Q: What does GGA-PBEsol give for the (100) surface of W2Mo3 (C2/m) (6.4 Å film)?
A: The surface energy is 3.5 J/m².

Q: What does GGA-PBEsol give for the (010) surface of SnO2 (Pbca) (9.7 Å film)?
A: The surface energy is 1.4 J/m².

Task: estimate the PBE+D3(BJ) result for Ga₂PAs(001) surface (#12) (d_slab = 20.0 Å) (remark: doubtful: it includes the strain energy of another functional's geometry).
Answer: surface energy 1.1 J/m²

Task: estimate the r2SCAN+rVV10 result for hafnium oxysulfide(001) surface (#198) (d_slab = 11.3 Å) (remark: doubtful: it includes the strain energy of another functional's geometry).
Answer: surface energy 1.9 J/m²

Task: estimate the GGA-PBE result for In₃AlGa₂P₃As₃(101̄0) surface (#157) (d_slab = 18.5 Å).
Answer: surface energy 0.3 J/m²

Task: estimate the GGA-PBEsol result for PdNiGaAl(110) surface (#99) (d_slab = 4.2 Å).
Answer: surface energy 1.4 J/m²

Task: estimate the BLYP result for BaCaSi₄(110) surface (#20) (d_slab = 19.5 Å) (remark: doubtful: it includes the strain energy of another functional's geometry).
Answer: surface energy 0.4 J/m²

Q: What does PET-OMat-S (machine-learned potential) give for zinc-blende aluminum nitride(110) surface (d_slab = 13.9 Å)?
A: The surface energy is 2.3 J/m².

Task: estimate the MACE-MPA-0 (machine-learned potential) result for rutile-type chromium dioxide(100) surface (d_slab = 6.6 Å).
Answer: surface energy 0.9 J/m²

Q: What does GGA-PBE give for the (11-20) surface of NiSnSb2 (R3m) (8.3 Å film) (remark: doubtful: it includes the strain energy of another functional's geometry)?
A: The surface energy is 0.1 J/m².

Q: What does GGA-PBE give for the (11-20) surface of TaNbSi (P3m1) (5.0 Å film)?
A: The surface energy is 1.9 J/m².

Task: estimate the GGA-PBEsol result for CoNiAs₂(010) surface (#58) (d_slab = 12.5 Å).
Answer: surface energy 1.2 J/m²

Task: estimate the GGA-PBE result for the (11-20) surface of Ge2SiC (P3m1) (7.0 Å film) (remark: doubtful: it includes the strain energy of another functional's geometry).
Answer: surface energy 0.3 J/m²

Q: What does r2SCAN meta-GGA give for antifluorite dicalcium silicide(111) surface (d_slab = 12.4 Å)?
A: The surface energy is 0.5 J/m².

Q: What does GGA-PBEsol give for D023 zirconium trialuminide(100) surface (d_slab = 6.0 Å)?
A: The surface energy is 1.9 J/m².

Q: What does SCAN give for SnGe₂N₄(010) surface (#11) (d_slab = 6.4 Å) (remark: doubtful: it includes the strain energy of another functional's geometry)?
A: The surface energy is 1.9 J/m².